DFT results

Crystal; Space group; Functional; Remark; Result
Hf3 N8 Ta1 Ti4; R-3m; DFT (r2SCAN); -; "colour CIELAB (L*) 92; colour CIELAB (a*) -2; colour CIELAB (b*) 20; colour CIELAB (C*) 20"
C22H22CoN4O6; P-1; r2SCAN+rVV10; -; "electron mass (at 3° from [101]) 2.9 m_e; electron mass (at 19° from [10−1]) 31 m_e"
C18H19NO; P-1; r2SCAN+rVV10; -; "mean Bader charge (C) 0.02 e; mean Bader charge (H) 0.06 e; mean Bader charge (O) -0.78 e; mean Bader charge (N) -0.71 e"
Al1 La6 Se5; C2/m; r2SCAN+rVV10; -; "mean Bader charge (La) 1.50 e; mean Bader charge (Al) -1.66 e; mean Bader charge (Se) -1.47 e"
In2 Mo1 Ti3; Cmmm; DFT (r2SCAN); -; states at the Fermi level 0.36 per eV per atom
BaAu2Al2; C2/c; DFT (r2SCAN); metallic, and in good metals electrons carry most of the heat; "bulk over shear modulus 3.07; longitudinal sound speed 3.49 km/s; transverse sound speed 1.66 km/s; mean sound speed 1.87 km/s; Debye temperature 191 K; minimum lattice thermal conductivity 0.45 W/(m K)"
Ni1 S2 Zr6; P-62m; DFT (r2SCAN); -; "permittivity at 633 nm (ε1) -0.88; permittivity at 633 nm (ε2) 25"
UB12H12; P31c; DFT (r2SCAN); -; "energy above hull 0.0 meV/atom; cohesive energy 4.57 eV/atom; density 2.73 g/cm³; formation energy with spin-orbit coupling -0.248 eV/atom"
rocksalt terbium monoselenide; Fm-3m; DFT (r2SCAN); -; mean interband ε2 from 800 to 2500 nm 1.9
Ca2 Rh1 Si3; Fmmm; DFT (r2SCAN); -; "electrons per atom (filled shells, Rh 4d) 8.7; band centre from the Fermi level (filled shells, Rh 4d) -2.30 eV; electrons per atom (filled shells, Si 3p) 3.2; band centre from the Fermi level (filled shells, Si 3p) -2.89 eV"
SrCaAuAl; Amm2; DFT (r2SCAN); -; "nearest neighbours (Au–Al) 2.58 Å; nearest neighbours (Ca–Au) 3.18 Å; nearest neighbours (Sr–Al) 3.30 Å"
Fe1 Ga1 Ni1; P3m1; DFT (r2SCAN); -; "absorption of a small sphere in water (400 to 700 nm) 18 μm²/μm³; absorption of a small sphere in water (700 to 1350 nm) 7.2 μm²/μm³"